Calculated properties

PBEsol gives the band of the O-H stretch of hydrogen-bonded OH bonded to Si (one mode per cell) at the reacting site after the step O-H* + Hf(MeCp)2Me(OMe) → O-Hf(MeCp)2Me* + MeOH on OH-terminated α-cristobalite SiO₂(101) with 4.9 single Si-OH groups per nm² (1.6 nm² cell) (remark: not checked against measurements; the product may have lower forms) a per-cell infrared absorption intensity for light polarized normal to the surface of 260 km/mol.